1. the aqueous cleavage of the Ga-O bond of Ga(OH)2(H2O)-OGa(OH)2(H2O) (a cluster model of Ga2O3) by HF2⁻, 3 further explicit waters, etchant at 1 mol/L, a path on which the metal first binds the new group: B3LYP-D4/C-PCM (remark: this method missed its lab check; the metal has fewer neighbors than in many solids, so may react far more easily than its film; the metal may hold too few waters; ωB97M-V's barriers on metals are below measured ones; forms with a further bridge, which can be much lower, were left out) increase in Gibbs energy at 25 °C across the pair of points setting the barrier in ωB97M-V 17.4 kJ/mol
2. amorphous InGaZnO_x (In/Ga/Zn molar ratio 1/3/6), Zn atom (bonded to 4 O at 2.00 to 2.19 Å), quenched sample no. 5, free of defects: r2SCAN with semicore states (remark: such values missed their lab check; a learned potential made the glass) nuclear quadrupole coupling constant C_Q of ⁶⁷Zn 20.5 MHz
3. amorphous Ga-Zn-O with Ga:Zn = 5:1, O vacancy holding one H (charge 0; as H on metal; the missing O was bonded to 2 Ga and 1 Zn; nearest metals Ga at 1.6 Å, Zn at 2.1 Å, Ga at 2.8 Å, Ga at 3.1 Å and Ga at 3.2 Å): HSE06 hybrid DFT (remark: not checked against measurements; a learned potential made the glass) E(q) − [E(q+1) + E(q−1)]/2 (positive means charge state q is never stable) 1.29 eV
4. beta-Si3N4 [P63/m], B on Si's site next to Si on N's site, on the N site with 3 Si neighbours at a mean 1.73 Å, net spin 1 μB at charge +1 and 0 μB at charge 0: r2SCAN meta-GGA (remark: the same atoms are lower as another defect; such energies were too low in their lab check) Eem^vert (e⁻ capture, initial q = +1) 2.82 eV, vertical defect-to-conduction-band transition energy, initial charge 0 4.69 eV, photon energy of vertical emission on hole capture at charge 0, if radiative 0.30 eV, vertical valence-band-to-defect transition energy, initial charge +1 2.17 eV